LiNpO4 (P21/c); r2SCAN+rVV10; mass per unit volume 6.67 g/cc; energy relative to competing phases 23 meV/atom; E_coh 5.58 eV atom⁻¹
KPdGe (P4/nmm); r²SCAN; mass per unit volume 4.74 g/cc; energy relative to competing phases 11 meV/atom; E_coh 3.32 eV atom⁻¹; N(EF) 0.33 per eV per atom
LiTiON (P-3m1); r2SCAN+rVV10; mass per unit volume 3.38 g/cc; energy relative to competing phases 80 meV/atom; E_coh 5.76 eV atom⁻¹
scheelite-type SrZnF4; r²SCAN; mass per unit volume 4.41 g/cc; energy relative to competing phases 17 meV/atom; E_coh 4.53 eV atom⁻¹